Compound & Theory & Work of separation W$_{sep}$ [J m⁻²] & Shortest interatomic distance across the interface [Å] & Dipole-induced potential shift at the interface [eV] \\
\hline
film of sodium fluoride (100) on ErNiSb (110), lattice match 2 & r2SCAN+rVV10 & 0.653 & 2.26 & -2.42 \\